{"compound": "loss of one H atom from adsorbed CHCHC(O)CHC to the Ru(0001) surface, leaving CCHC(O)CHC* and H*", "method": "rev-vdW-DF2", "transition-state C–H bond length for the bond being broken [Å]": 1.60, "magnitude of the imaginary frequency at the transition state in the rigid-slab approximation [cm^-1]": 802, "net Bader charge on the adsorbate in the activated complex [e]": -1.33, "change in forward activation energy on including zero-point energy [eV]": -0.11}